Simulation summary

When AlGaSb2 (R3m) is calculated with PET-OMat-S (machine-learned potential), the minimum optical phonon frequency ω_min at the Γ point (imaginary modes negative) is 47.78 cm-1.